Computed values

Formula	Space group	System	Theory	Calculated band gap [eV]
Pd5NiGe4	Pm	+1.5% uniaxial strain along [100], other dimensions held	r²SCAN	0.00